DFT-r2SCAN run on NaYbP2S6 (space group P-1) finished: D(EF) = 0.53 per eV per atom
DFT-r2SCAN run on ordered In₀.₅Ga₀.₅ (space group C2/m) finished: imaginary part of the interband dielectric function at 0.5 eV = 95, imaginary part of the interband dielectric function at 0.75 eV = 73, imaginary part of the interband dielectric function at 1 eV = 52, imaginary part of the interband dielectric function at 1.25 eV = 37, imaginary part of the interband dielectric function at 1.5 eV = 28, imaginary part of the interband dielectric function at 2 eV = 30
DFT-r2SCAN run on HfMn2Ni9 (space group P4/mmm) finished: local magnetic moment on Hf = -0.09 μB, local magnetic moment on Mn = 3.62 μB
r2SCAN+U run on Cr₃B₇O₁₃I (space group F4̄3c) finished: mean combined spin moment of each Cr atom and the polarization it induces = 4 μB
DFT-r2SCAN run on La₄OS₄Cl₂ (space group Cmc2₁) finished: number of 3p electrons per sulfur atom in filled states = 4.7, VBM-referenced center of mass of the occupied S 3p partial DOS = -1.23 eV, number of 3p electrons per chlorine atom in filled states = 5.4, VBM-referenced center of mass of the occupied Cl 3p partial DOS = -3.51 eV
DFT-r2SCAN run on ordered Cs₀.₇₅K₀.₂₅F (space group Cmmm) finished: CBM effective mass = 0.50 m_0
DFT-r2SCAN run on La3Mg3IrAu2 (space group P-62m) finished: D(EF) = 0.79 per eV per atom
r2SCAN+rVV10 run on La₂GaSb (space group Cmcm) finished: mean Bader effective charge QB of La = 1.47 e, mean Bader effective charge QB of Ga = -1.28 e, mean Bader effective charge QB of Sb = -1.65 e